Calculated properties

Formula; Space group; Case; Method; Remark; E_vac − E_CBM [eV]; measured
(010)-oriented Ba2CaF6 surface; Immm; 11.9 Å slab; optB88-vdW; -; 3.76; -
(110)-oriented barium hexafluorosilicate surface; Fm-3m; 12.1 Å slab; r2SCAN+D4; -; 1.79; -
K2CuVSe4; Fddd; (100) surface, 4.2 Å film; r2SCAN meta-GGA; -; 3.89; -
K2HgTe2; C2/m; (010) surface, 14.1 Å film; SG4; -; 2.90; -
(10-10)-oriented Zn3Se2Te surface; P63mc; 3.5 Å slab; GGA-PBEsol; -; 3.45; -
(11-20)-oriented Pb3SnS3Se surface; R3m; 6.3 Å slab; HSE06 hybrid DFT; doubtful: the cell's symmetry or starting geometry may have kept it from a lower structure; 3.66; -
(010)-oriented CaBiO3 surface; P21/c; 12.0 Å slab; HSE06 hybrid DFT; -; 3.06; -
(010)-oriented orthorhombic zinc germanium nitride surface; Pna21; 6.4 Å slab; GGA-PBEsol; -; 4.45; -
(11-20)-oriented HNiOCl surface; P63mc; 6.6 Å slab; r2SCAN+rVV10; -; 4.83; -
gamma′-gallium selenide; R-3m; two-dimensional crystal, 1L; HSE12s; -; 3.46; GaSe (phase not stated): electron affinity = 3.35 eV
(101)-oriented lithium lutetium fluoride surface; I41/a; 9.2 Å slab; HISS+SOC; -; 1.18; -
(100)-oriented Hg2Zn3S2Te3 surface; Imm2; 8.4 Å slab; TASK; -; 3.87; -
(100)-oriented γ-tellurium dioxide surface; -; 8.6 Å slab; r2SCAN+D4; -; 3.81; -
(11-20)-oriented Pb3SSe2 surface; P-3m1; 4.3 Å slab; optB86b-vdW; -; 3.37; -
LaTiO3; C2/m; (001) surface, 5.8 Å film; MGGAC; -; 2.46; -
strontium metatantalate; -; slab model of the (010) surface, slab thickness of about 8 Å, indexed in the ordered cell, Ta atoms nearest the surface replaced with V; GGA-PBEsol; -; 3.94; -
(100)-oriented Cd2SSe surface; Pmmn; 7.8 Å slab; DFT-LDA; -; 5.36; -
(001)-oriented lead selenate surface; P21/c; 3.5 Å slab; HISS+SOC; -; 3.23; -
(100)-oriented ZnSeF surface; C2; 13.6 Å slab; r2SCAN meta-GGA; -; 4.69; -
Ca2MgPAs; Cmc21; (010) surface, 7.9 Å film; HISS; -; 1.94; -
AsP; -; germanium-on-arsenic substitution in a sheet, doped with 12.5% germanium; SOGGA; -; 4.86; -
(010)-oriented PbSnSTe surface; Cm; 6.4 Å slab; HSE06 hybrid DFT; -; 3.83; -
Mo3S2Se4; -; As substituting for S (site 2 of 2) in a sheet, 16.7% As; HSE06 hybrid DFT; doubtful; 5.24; -
(100)-oriented Sn3Ge2Si surface; I-4m2; d_slab = 4.3 Å, hydrogen termination; GGA-PBEsol; -; 3.37; -
(100)-oriented Ga2BN2P surface; Imm2; 4.8 Å slab; HISS; -; 4.12; -
(110)-oriented Cs5AgBr4 surface; I4/mmm; 3.6 Å slab; PBEsol+D3; -; 0.83; -
(100)-oriented AgHg2AlS4 surface; I-42m; 8.6 Å slab; GGA-PBEsol; -; 4.73; -
(110)-oriented Ag2Cu3F8 surface; C2/m; 5.1 Å slab; HSE12s; -; 3.34; -
(010)-oriented LuO2 surface; C2/m; 3.6 Å slab; GGA-PBEsol; -; 2.23; -
ZrS2Br2; P-1; two-dimensional crystal, 1L; MGGAC; -; 4.73; -
In2SeS; P63mc; two-dimensional crystal, layer count 4; MS-B86bl; -; 4.33; -
(11-20)-oriented Pb2CdSTe2 surface; P-3m1; 8.7 Å slab; DFT-LDA; -; 4.20; -